compound & space group & system & theory & remark & surface formation energy [J m⁻²] \\
\hline
B2 NiAl & Pm-3m & (110) surface, 8.2 Å film & PBEsol & doubtful: it includes the strain energy of another functional's geometry & 1.8 \\
PdPtS$_{2}$ & P2/m & (100) surface, 15.3 Å slab & PBEsol & doubtful: it includes the strain energy of another functional's geometry & 0.7 \\
MgHf2N3I & P4/mmm & (110) surface, 9.0 Å film & PBE & - & 0.5 \\
ordered MgS$_{0.5}$Te$_{0.5}$ & P3m1 & (11$\bar{2}$0) surface, 10.7 Å slab & r2SCAN & doubtful: it includes the strain energy of another functional's geometry & 0.4 \\
lithium calcium hexafluoroaluminate & P312 & (11$\bar{2}$0) surface, 7.5 Å slab & PBE+D3 & doubtful: it includes the strain energy of another functional's geometry & 0.9 \\
ordered Ga$_{0.6}$Al$_{0.4}$P$_{0.4}$As$_{0.6}$ & R3m & (11$\bar{2}$0) surface, 4.0 Å slab & SevenNet-l3i5 (machine-learned potential) & - & 0.6 \\
CrB-type nickel monoboride & - & (001) surface, 8.9 Å slab & PBE & doubtful: it includes the strain energy of another functional's geometry & 2.6 \\
KMnFeAs$_{2}$ & Cmme & (110) surface, 4.9 Å slab & PET-OMat-S (machine-learned potential) & - & 0.8 \\